DFT results

At the hybrid DFT (HSE06) level, a vacant B site paired with an interstitial H atom in hexagonal BN (at the measured lattice, charge -1, spin 1/2, about C2v symmetry, nucleus: N with 3 B at 1.44 to 1.48 Å, 2.46 Å from the atom with the most spin, mean of 2 alike) shows a PAW-sphere p spin population of the atom of 0.017 electrons.
At the optB88-vdW//rev-vdW-DF2 level, the surface step RhCl(PF3)2* + AlH2* → Rh(PF3)2* + AlH2Cl* on the Al/Rh-terminated (110) face of RhAl (remark: this method puts whole depositions too far uphill) shows a reaction energy E_rxn, non-interacting separate adsorbates of -1.39 eV.
According to DFT (r2SCAN), a Zn atom (bonded to 4 O; 3.21 Å from the defect) at an O vacancy holding two H (charge 0; as two H on metals; the missing O was bonded to 4 In; nearest metals In at 2.1 Å, In at 2.2 Å, In at 2.6 Å, In at 2.6 Å and In at 3.3 Å) in amorphous 4:2:3 indium-gallium-zinc oxide (remark: not checked against measurements; a learned potential made the glass; with the core hole its sign may differ) has an initial-state Zn 1s binding energy relative to the average for zinc in the defect-free film of -0.12 eV and a Zn 1s binding energy shift in the initial-state approximation, relative to the same atom without the defect of -0.53 eV.
According to ωB97M(2)//PBE0-D3(BJ), the gas-phase reaction Hf(OEt)4 + HF → HfF(OEt)3 + EtOH (remark: not checked against measurements; the reactants first form a complex; the barrier from the reactants' complex may be much higher) has a ΔH‡ (298 K), one step, relative to separated reactants of -41.8 kJ mol⁻¹.
According to DFT (r2SCAN), an O atom (bonded to 2 In, 1 Ga and 1 Zn; 3.87 Å from the defect) at interstitial H (charge -1; as H on metal; nearest metals In at 1.9 Å, In at 2.0 Å, In at 3.6 Å, In at 3.7 Å and In at 3.7 Å) in InGaZnO4 in a low-density amorphous state at 5.53 g/cm³ (remark: such values missed their lab check; a learned potential made the glass; usually not the lowest form at this charge) has a ¹⁷O C_Q of -2.50 MHz and an electric field gradient asymmetry parameter of 0.45.
According to rev-vdW-DF2, HCN(a) → CN(a) + H(a) on HfN(100)-Hf/N (remark: this method missed its lab check; the program warned about an electronic state) has a reaction barrier measured from the adsorbed reactant of 0.84 eV.
According to DFT (r2SCAN), tetragonal HfO2 (P42/nmc) whose cation sites are 6.25% Y and 3.12% Ce and whose O sites are 1.56% vacant for charge compensation (unstressed, disorder represented by a single Hf29Y2CeO63 quasirandom cell) (remark: the same calculation in r2SCAN+rVV10 missed its lab check; the tetragonal cell has distorted in this method) has a total energy relative to the ferroelectric orthorhombic phase (Pca21) of 36.4 meV per formula unit.
At the r²SCAN+rVV10 level, ZnEt2 adsorbed on Ru(0001), with a full layer of H in fcc hollows (molecularly adsorbed at 0.63 per nm²) shows an adsorption-induced deformation energy of the surface of 0.00 eV, an adsorbate preparation energy of 0.02 eV, an adsorbate-surface interaction energy E_int at the adsorbed geometry of -0.65 eV and a nonlocal dispersion contribution to the adsorption energy of -0.46 eV.
At the hybrid DFT (HSE06) level, Ru2Si (Pnma, No. 62) (geometry optimized at the r²SCAN level, axis convention b < a < c) shows a Sharvin conductance per unit area through the (111) plane of 0.631 ×10¹⁵ S/m².
At the HSE06 (partly with r²SCAN force constants) + T-matrix and Boltzmann transport level, Co on Ga's site in zinc-blende GaP (F-43m) (charge -1, 3 unpaired electrons, no free-carrier scattering, 1e20 defects/cm³, 300 K, relaxation-time approximation) (remark: the same calculation in r2SCAN missed its lab check on dopants that give free carriers; the defect's scattering is probably a little low; leaves out scattering by the defect's spin or reorientation; the change in the bonds probably reaches beyond the atoms calculated) shows a frequency below which phonons contribute 50% of κL of 2.0 THz and a phonon mean free path (MFP) at which cumulative κ reaches 50% of the total of 720 nm.
At the HSE06 ΔSCF on r²SCAN geometries level, a vacant As site paired with an interstitial H atom in GaAs (charge +2, atom: Ga with 3 As at 2.39 to 2.40 Å, 2.9 Å from the defect) (remark: such values missed their lab check, which had only other elements; one k-point can split like atoms by about 0.3 eV) shows a Ga 2p BE shift vs. pristine crystal of 1.08 eV.
According to HSE06 on r²SCAN geometries, Zn-site Ca at the (111) ISF in ZnSe (F-43m, No. 216) (in the q = 0 charge state) (remark: not checked against measurements) has a segregation energy at the site closest to the fault plane (negative = bound) of -0.084 eV.
According to transition-state theory on rev-vdW-DF2//r²SCAN+rVV10, the reaction O-[C4H12NSi]* + HfCl4 → O-HfCl3* + [C4H12NSi]Cl* at a full inhibitor layer of bis(dimethylamino)dimethylsilane (bound by SiMe2(NMe2)2 + H* → SiC4H12N* + C2H7N; 2.0 per nm²), less one molecule per cell, on amorphous TiO2 with 4.1 OH per nm² (1.46 nm² cell, gas at 10 Pa) (remark: not checked against measurements; a higher saddle may lie on the way; one patch of a glass that a learned potential made; with estimated vibrations) has a log10 k_fwd (k_fwd in s⁻¹, adsorbed reactant) at 250 °C of -1.7.
At the DFT (LDA) level, anatase TiO2:Sr,Ta (1 Sr and 2 Ta at Ti sites, 8-formula-unit cell) (lowest-energy configuration in the search, zero-stress geometry, symmetry P1, a ≤ b along the parent anatase axes, single-domain crystal at constant strain, 0 K) (remark: the same calculation in r2SCAN+rVV10 missed its lab check; the cell is polar, so this may be a frozen ferroelectric's response) shows a large-signal permittivity along b over ±1 MV/cm of 48.1, a P_ind along b (E = 1 MV/cm, stiffer sense) of 3.97 μC/cm², an energy storage density at 1 MV/cm along b, in the stiffer direction of 1.94 J/cm³, a field-induced polarization at 1 MV/cm along b in the softer sense of 4.37 μC/cm² and a dielectric energy density at 1 MV/cm applied in the more easily polarised sense of the b axis of 2.19 J/cm³.
At the r²SCAN+rVV10 level, the removal of one surface atom as GeCl2(g) on originally adsorbate-free Ge(100) with buckled dimer rows in p(2×2) order, with 1.6 Cl nm⁻² added by adsorption (A = 1.28 nm² per surface cell) (remark: not checked against measurements; an upper bound) shows a removal energy of the most easily removed site found, with surface species providing any ligands of 3.84 eV.
According to DFT (PBEsol), CaCu4In (F-43m, No. 216) (after r2SCAN structural relaxation) has an average Fermi velocity of 6.05 ×10⁵ m/s.